When a Fe interstitial defect in low quartz (silicon(IV) oxide) (charge +2, spin 2, about C1 symmetry, nucleus: Fe with 5 O at 2.00 to 2.31 Å, part of the defect and with the most spin) is calculated with HSE06 (remark: transition-metal guests' couplings missed their lab check; the orbital term is left out, and may be large), the ⁵⁷Fe hyperfine coupling constant A1 (principal values A1, A2, A3 in order of increasing magnitude) is -5.20 MHz, the intermediate-magnitude eigenvalue of the iron-57 hyperfine A-tensor is -19.0 MHz, the largest-magnitude principal value of the ⁵⁷Fe hyperfine tensor is -25.9 MHz and the ⁵⁷Fe Fermi contact hyperfine term due to core spin polarization is -31.5 MHz.